We ran DFT-r2SCAN on a substrate-free layer, 0.56 nm thick, parallel to the (100) plane of PtSi (platinum silicide) (No. 62) (slab of 8 atomic layers cleaved to leave Si 0.96 Å above the underlying Pt plane on each face) (remark: not checked against measurements) and found that its energy per atom relative to the bulk crystal at 0 K is 0.535 eV/atom and its excess energy normalized by the nominal surface area at 0 K is 1.59 J m-2. When a suspended 0.92 nm diameter [10-10]-oriented nanowire of MoP (molybdenum phosphide) (No. 187) (Mo$_{13}$P$_{13}$ per period, 26 atoms in total) is calculated with PBEsol on rescaled r2SCAN geometries (remark: not checked against measurements), the energy per atom relative to the bulk crystal at 0 K is 1.086 eV/atom and the excess energy normalized by the nominal surface area at 0 K is 2.82 J m-2. When a substrate-free layer, 0.22 nm thick, parallel to the (111) plane of Rh (rhodium) (No. 225) (1 monolayer) is calculated with RPBE on rescaled r2SCAN geometries (remark: not checked against measurements), the energy per atom relative to the bulk crystal at 0 K is 1.589 eV/atom and the excess energy normalized by the nominal surface area at 0 K is 1.98 J m-2. When a free-standing 1.45 nm thick (111) film of Cu (Fm-3m) (7 atomic layers) is calculated with RPBE on rescaled r2SCAN geometries (remark: not checked against measurements), the energy per atom relative to the bulk crystal at 0 K is 0.114 eV/atom and the excess energy normalized by the nominal surface area at 0 K is 1.09 J m-2.